According to r²SCAN, Y4Ag3Al [Pmm2] has an unscreened plasma frequency of 2.69 eV, a r.m.s. Fermi speed of 2.84 ×10⁵ m/s, a ρλ of 21.4 ×10⁻¹⁶ Ω m², an ωp,min of 2.08 eV, a largest principal value of ωp of 3.36 eV and a resistivity–mean free path product along the best axis of 14.1 ×10⁻¹⁶ Ω m².

At the r²SCAN level, Y2Ni9Al [Cmmm, #65] shows a ρλ product along the least favorable axis of 16.0 ×10⁻¹⁶ Ω m² and a spin polarization P of the electric current of 15 %.

According to r²SCAN, HfFeH3 [Cmcm] has a main component Vzz of the EFG tensor at Hf of -7.20 ×10²¹ V/m², an electric field gradient asymmetry η at the hafnium nucleus of 0.78, an absolute value of eQV_zz/h at the hafnium nucleus of 586 MHz, a maximum hafnium nuclear quadrupole resonance (NQR) frequency of 117 MHz, a main component Vzz of the EFG tensor at Fe of -0.85 ×10²¹ V/m² and an electric field gradient asymmetry η at the iron nucleus of 0.14.

According to r2SCAN+U shifted to the HSE06 gap, LiGdUF8 [I-4, #82] has an energy at which direct absorption first reaches 1 per micrometre of 4.85 eV, a computed excess of the optical onset over the energy gap of 1.39 eV, an energy at which direct absorption first reaches 10 per micrometre of 7.10 eV, an α_dir(589 nm) of 0.00 per μm and a maximum theoretical PV efficiency for a 0.5-micrometer-thick absorber (direct absorption only) of 0.1 %.

According to r2SCAN+rVV10, C8H8Cl2O6 [P21/c] has a pressure coefficient of the band gap dE_g/dP of -87.0 meV/GPa, a computed V(dE_g/dV) of 1.35 eV, a computed volume deformation potential of the minimum direct band gap of 1.35 eV and a bulk modulus under hydrostatic loading of 15.5 GPa.

At the r²SCAN level, Y2TiIr4Ga3 [P-4m2] shows an E_f of -0.8 eV per atom.

At the r²SCAN level, NiPdPt4 [P4/mmm, #123] shows a rigidity modulus of 81.5 GPa, a Young's modulus of elasticity of 220 GPa, a ν of 0.35, a calculated density of 18 g/cm³, a bulk modulus under hydrostatic loading of 242 GPa and an AU of 0.48.

At the r²SCAN level, Cu2FeZr3S8 [R-3m, #166] shows a nearest-neighbour bond length d(Cu–S) of 2.29 Å, a nearest-neighbour bond length d(Fe–S) of 2.52 Å and a nearest-neighbour bond length d(Zr–S) of 2.56 Å.

According to r²SCAN, MgZrPt2Sb2 [I-42d, #122] has a nearest-neighbour bond length d(Zr–Pt) of 2.71 Å, a nearest-neighbour bond length d(Pt–Sb) of 2.75 Å and a nearest-neighbour bond length d(Mg–Pt) of 2.79 Å.

At the r2SCAN+rVV10 level, Ca7Bi3O2 [Cmmm, #65] shows a ρλ product along the least favorable axis of 279 ×10⁻¹⁶ Ω m².

According to r2SCAN+rVV10, Cs2TcI5Cl [I4mm, #107] has an electron band mass of 2.90 m0.

At the r²SCAN level, the 119Sn Mössbauer spectrum of Mn2Pd4GaSn [R-3m, #166] shows a Sn Mössbauer isomer shift with respect to CaSnO3 or SnO2 of 1.37 mm/s, a Sn Mössbauer ΔEQ of 0.08 mm/s, a main component Vzz of the EFG tensor at Sn of -0.94 ×10²¹ V/m² and an electric field gradient asymmetry η at the tin nucleus of 0.00.

According to r²SCAN, Ca2Pt4Sn3Sb [P-4m2, #115] has a nearest-neighbour bond length d(Pt–Sn) of 2.61 Å, a nearest-neighbour bond length d(Pt–Sb) of 2.68 Å and a nearest-neighbour bond length d(Ca–Pt) of 3.41 Å.

According to r2SCAN+rVV10, Ca5SnTe6 [C2/m] has an E_f of -1.6 eV per atom.

According to r²SCAN, Hf2ZrIrN [Cmcm] has an average QTAIM charge of Hf of 1.63 e, an average QTAIM charge of Zr of 1.34 e, an average QTAIM charge of Ir of -2.63 e and an average QTAIM charge of N of -1.96 e.

At the r²SCAN level, Zn3TeS2 [Cc, #9] shows a mean Bader atomic volume of zinc of 14.3 Å3, a mean Bader atomic volume of tellurium of 36.9 Å3 and a mean Bader atomic volume of sulfur of 26.9 Å3.

At the r²SCAN level, YMgZnAl [F-43m, #216] shows a real dielectric function ε1(633 nm) of 8.5 and an ε″(633 nm) of 15.

According to r2SCAN + spin-orbit coupling, hexagonal Li3Sb has a spin splitting ΔEVB of 0.00 meV, a coefficient α of the SOC-induced valence-band spin splitting of 0.00 eV Å, a CB spin splitting of 0.00 meV and a conduction band spin splitting parameter αc of 0.00 eV Å.

At the r²SCAN level, Ba2Pd3Ge5 [Ibam, #72] shows a 5p-projected electron count per Ba site in the occupied bands of 6.0, a mean energy of the filled barium 5p states measured from the Fermi level of -13.27 eV, a 4d-projected electron count per Pd site in the occupied bands of 9.3, a mean energy of the filled palladium 4d states measured from the Fermi level of -3.33 eV, a 4s-projected electron count per Ge site in the occupied bands of 1.6 and a mean energy of the filled germanium 4s states measured from the Fermi level of -8.33 eV.

According to r²SCAN, Rb2CdNp3O12 [C2/c] has a total ms (with SOC) of 0.93 μB per formula unit.

At the r²SCAN level, zeolite SSZ-24 (SiO2) shows a main component Vzz of the EFG tensor at Si of 0.67 ×10²¹ V/m² and an electric field gradient asymmetry η at the silicon nucleus of 0.96.

At the r²SCAN level, HfZrRhPd [F-43m, #216] shows an electronic density of states at the Fermi level N(EF) of 0.83 per eV per atom.

At the r2SCAN+rVV10 level, Y6Ge2Te3Se [C2/m] shows a ρλ product along the least favorable axis of 33.8 ×10⁻¹⁶ Ω m².

At the r²SCAN level, LaScZnGa [F-43m, #216] shows an unscreened plasma frequency of 3.51 eV, a r.m.s. Fermi speed of 3.75 ×10⁵ m/s and a ρλ of 16.8 ×10⁻¹⁶ Ω m².